Calculated properties

Crystal  Symmetry  Method  Remark  Result
β′-MoO3  P2_1/c  rev-vdW-DF2  not checked against measurements  ΔHf(298 K) from Mo(s) and O2(g, 1 bar), harmonic approximation -2.027 eV atom⁻¹
Al5Co2  P6_3/mmc  r²SCAN+rVV10//rev-vdW-DF2  -  heat of formation at 298 K from harmonic phonons -0.406 eV atom⁻¹
PtF5  P2_1/c  rev-vdW-DF2  not checked against measurements; open d shells are described poorly without a U  ΔHf(298 K) from Pt(s) and F2(g, 1 bar), harmonic approximation -1.205 eV atom⁻¹
Th2S3-type Ti2O3  Pnma  optB88-vdW//rev-vdW-DF2  not checked against measurements  ΔHf(298 K) from Ti(s) and O2(g, 1 bar), harmonic approximation -3.156 eV atom⁻¹
delta-Pd2Al3  P-3m1  optB88-vdW//rev-vdW-DF2  counts from a falsely ferromagnetic state of an element  heat of formation at 298 K from harmonic phonons -0.787 eV atom⁻¹
palladosilicide (Pd2Si)  -  rev-vdW-DF2  counts from a falsely ferromagnetic state of an element  heat of formation at 298 K from harmonic phonons -0.671 eV atom⁻¹
orthorhombic SiP  -  rev-vdW-DF2  not checked against measurements  formation enthalpy at 298 K including harmonic vibrational contributions, with solid Si and black phosphorus as reference states -0.148 eV atom⁻¹
cubic VN  -  RPBE//rev-vdW-DF2  not checked against measurements; has imaginary modes  ΔHf(298 K) from V(s) and N2(g, 1 bar), harmonic approximation -0.788 eV atom⁻¹
Zn2Sc  P6_3/mmc  rev-vdW-DF2  not checked against measurements  heat of formation at 298 K from harmonic phonons -0.357 eV atom⁻¹
AlB2-type NbB2  P6/mmm  optB88-vdW//rev-vdW-DF2  not checked against measurements  heat of formation at 298 K from harmonic phonons -0.691 eV atom⁻¹
L10 ZnPt  P4/mmm  optB88-vdW//rev-vdW-DF2  not checked against measurements  heat of formation at 298 K from harmonic phonons -0.563 eV atom⁻¹
PtF4  Fdd2  optB88-vdW//rev-vdW-DF2  not checked against measurements; has imaginary modes  ΔHf(298 K) from Pt(s) and F2(g, 1 bar), harmonic approximation -1.359 eV atom⁻¹
Ta2O5  C2/m  optB88-vdW//rev-vdW-DF2  not checked against measurements; has imaginary modes  ΔHf(298 K) from Ta(s) and O2(g, 1 bar), harmonic approximation -3.059 eV atom⁻¹
rock-salt TiC  Fm-3m  r²SCAN+rVV10//rev-vdW-DF2  not checked against measurements  heat of formation at 298 K from harmonic phonons -1.046 eV atom⁻¹
TaB  Cmcm  rev-vdW-DF2  not checked against measurements  heat of formation at 298 K from harmonic phonons -0.826 eV atom⁻¹
B2 AlSc  Pm-3m  RPBE//rev-vdW-DF2  -  heat of formation at 298 K from harmonic phonons -0.433 eV atom⁻¹
rock-salt ZrC  Fm-3m  rev-vdW-DF2  not checked against measurements  heat of formation at 298 K from harmonic phonons -0.986 eV atom⁻¹
alpha-V2O5  Pmmn  optB88-vdW//rev-vdW-DF2  not checked against measurements; has imaginary modes  ΔHf(298 K) from V(s) and O2(g, 1 bar), harmonic approximation -2.464 eV atom⁻¹
TaI4  P-1  RPBE//rev-vdW-DF2  not checked against measurements  ΔHf(298 K) from Ta(s) and I2(g, 1 bar), harmonic approximation -0.431 eV atom⁻¹
TiF2  Fm-3m  optB88-vdW//rev-vdW-DF2  not checked against measurements; open d shells are described poorly without a U  ΔHf(298 K) from Ti(s) and F2(g, 1 bar), harmonic approximation -2.970 eV atom⁻¹
AlB2-type VB2  P6/mmm  rev-vdW-DF2  not checked against measurements  heat of formation at 298 K from harmonic phonons -0.752 eV atom⁻¹